First-principles data

Crystal	Space group	System	Method	Area-weighted surface energy of the Wulff shape (MLIP-relaxed slabs, no DFT relaxation) [J m⁻²]	Area fraction of the dominant facet family in the Wulff shape (MLIP-relaxed slabs, no DFT relaxation) [%]	Flatness of the equilibrium crystal shape from slabs relaxed with a machine-learning potential rather than DFT	Elongation of the Wulff construction from slabs optimized with a machine learning interatomic potential but not with DFT	Sphericity Ψ of the Wulff construction from slabs optimized with a machine-learned interatomic potential and not with DFT	Proportion of the equilibrium habit covered by {001} faces, based on MLP-relaxed slabs without DFT re-relaxation [%]
EuRu2As2	I4/mmm	face: (0 0 1)	a learned potential, on slabs that it relaxed and DFT didn't	1.40	27	1.76	1	0.92	21